Q: What does DFT-r2SCAN give for arsenic-doped silicon (Fd-3m) with a substitutional dopant concentration of 2.3×10²⁰ cm⁻³ (0.463 at.%) (periodic arrangement of neutral dopant atoms, cell size and shape as in the undoped r2SCAN bulk)?
A: The average linear lattice strain if the cell were allowed to relax is -0.002 % and the linear lattice dilation per unit dopant density is -0.09 Å^3.

Task: estimate the r2SCAN on r2SCAN+rVV10 geometries result for the reaction Y-O + HF → Y-F + H-O of one molecule with one Y-O bond in amorphous Y2O3 (at one 2.19 Å bond picked as typical, with the attacked Y bonded to 6 O, and the leaving O to 4 Y at angles of 107°, 110° and 133° to the bond) (remark: the same calculation in r2SCAN+rVV10 missed its lab check on reaction energies; a learned potential made the glass; other bonds change too; the search is unsure in glasses with a metal; the molecule falls apart with no barrier; the attacked bond doesn't fully break).
Answer: E(product) − E(empty glass) − E(free molecule) -1.14 eV

Q: What does PBEsol ΔSCF on r2SCAN+rVV10 geometries give for a surface Si atom (bonded to 4 Ni and Si, and to Cl of the adsorbate; level with the adsorbate-free surface's top heavy atom; one of 3 alike) beside reacted GeCl4 (split into Cl3Ge (on Ni and Si) and Cl (on Si)) on bare Pnma-NiSi(010) (shortest cell edge along b) (coverage = 0.89/nm2) (remark: its lab check passed, but had no case like this; the thin slab distorts; the surface is metastable, as it has a lower form; other products may be lower)?
A: The Fermi-referenced Si 2p3/2 XPS binding energy calibrated to a single measured peak is 100.08 eV and the Si 2p3/2 CLS relative to the substrate component is 0.31 eV.

Q: What does optB88-vdW//r2SCAN+rVV10 give for pentakis(dimethylamido)tantalum adsorbed on a full inhibitor layer of acetic acid (bound by AcOH + OH* → C2H3O2* + H2O; 0.7 per nm²) on amorphous SiO2 with a methylated surface, used as a model of SiOCH, having 2.8 Si-CH3 and 1.4 OH per square nanometer (simulation cell cross-section 1.45 nm²) (remark: not checked against measurements; one patch of a glass that a learned potential made; the slab may have a lower form)?
A: The adsorption energy for molecular (undissociated) adsorption, negative if favorable is -0.93 eV.

Task: estimate the DD-PBE0 on HSE06 geometries result for a Zn_Si center in beta-silicon nitride (charge -1, spin 1/2, about Cs symmetry, nucleus: Zn with 4 N at 1.91 to 1.99 Å, part of the defect, 1.99 Å from the atom with the most spin) (remark: the isotropic part lacks core polarization).
Answer: ⁶⁷Zn Fermi contact parameter a -12.7 MHz and ⁶⁷Zn anisotropic hyperfine constant b (A∥ = a + 2b) -1.84 MHz

Q: What does HSE06 on r2SCAN geometries give for a Zn atom (bonded to 4 O; 3.07 Å from the defect) at an O vacancy holding two H (charge +2; as one H on metal and a hydroxyl; the missing O was bonded to 1 In, 1 Ga and 2 Zn; nearest metals Ga at 1.9 Å, Zn at 2.0 Å, Zn at 2.2 Å, In at 3.1 Å and Ga at 3.5 Å) in amorphous 1:3:6 indium-gallium-zinc oxide (remark: such values missed their lab check; a learned potential made the glass)?
A: The nuclear quadrupole coupling constant C_Q of ⁶⁷Zn is -14.9 MHz.

Q: What does PBEsol ΔSCF on r2SCAN+rVV10 geometries give for a surface O atom (bonded to H and Zn, and to Ga of the adsorbate; 0.5 Å above the adsorbate-free surface's top heavy atom) beside the adsorbed product of the step O-GaEt2* + H2O → O-GaEt(OH)* + C2H6 (earlier: GaEt3 binds at O-H and loses Et as C2H6) on hydroxylated wurtzite ZnO(0001) (5.6 bridging OH/nm²) (coverage = 0.92/nm2) (remark: its lab check passed, but had no case like this; the slab has an unscreened polarization field; the slab's own field lowers the top's lines by roughly 0.2 eV against the substrate's; the product may have lower forms)?
A: The O 1s core-electron binding energy (CEBE) from the adsorbate-free substrate's vacuum level on a scale anchored to one measured line is 534.86 eV and the O 1s CLS relative to the substrate component is 1.34 eV.

Task: estimate the LAK ΔSCF on r2SCAN geometries result for a Zn atom (neighbours O at 1.88, 1.94 and 2.11 Å; H at 1.62 Å; nearest metal Zn at 2.72 Å; 1.62 Å from the defect) at interstitial H (charge -1; as H on metal; nearest metals Zn at 1.6 Å, In at 2.0 Å, Zn at 3.0 Å, Ga at 3.1 Å and Zn at 3.2 Å) in amorphous 5:1:6 indium-gallium-zinc oxide (remark: not checked against measurements; a learned potential made the glass; usually not the lowest form at this charge; without the cell's charged background, about 0.2 eV higher per unit of positive charge).
Answer: zinc 2p core-level binding energy minus its mean value in the film without defects 0.03 eV

Q: What does DFT-r2SCAN give for the (H_i + Hf_Zr) complex in m-zirconia (charge +1, C1 symmetry, local vibrational mode: the highest of 2, mainly a stretch of O-H) (remark: the neighbours' giving way would lower it by roughly 2%)?
A: The single-mode anharmonic fundamental ν_01 is 3319 1/cm, the first overtone ν_02 (anharmonic) is 6437 1/cm, the anharmonic fundamental wavenumber with deuterium substituted for hydrogen is 2452 1/cm, the anharmonicity-corrected H/D isotopic wavenumber ratio is 1.354 and the anharmonic frequency shift relative to the harmonic value is -5.5 %.

Q: What does r2SCAN with a full core hole give for an O atom (neighbours Ga at 1.79 Å (which has 4 O), Zn at 1.91 Å (4 O), Zn at 1.96 Å (4 O)) in amorphous InGaZnO4 of low density (5.24 g/cm³) (defect-free, quenched sample 1, 1 eV broadening, energy scale calibrated to ZnO's measured peak) (remark: such values missed their lab check; a learned potential made the glass)?
A: The rising-edge energy at 0.25 Mb in the O K-edge absorption spectrum is 532.10 eV, the center of mass of the O K-edge XAS spectrum between 528 and 548 eV is 538.43 eV, the oxygen K-edge absorption peak energy (1st of 3 peaks) is 534.4 eV, the O K-edge XAS peak position (peak 2 of 3) is 536.4 eV and the energy of the 3rd of 3 peaks in the O K-edge XAS spectrum is 543.7 eV.

Task: estimate the DFT-PBEsol result for testibiopalladite (PdSbTe) (r2SCAN-relaxed structure).
Answer: ρ₀ × λ, isotropic constant electron mean free path 19.8 ×10⁻¹⁶ Ω m²

Q: What does B2GP-PLYP-D3(BJ)//ωB97X-D3(BJ) give for gaseous Ni(N2) (name: (dinitrogen)nickel) (remark: not checked against measurements)?
A: The VIE is 8.15 eV, the IE_ad is 7.95 eV and the anion VDE (anion is a weakly bound complex of fragments) is 1.23 eV.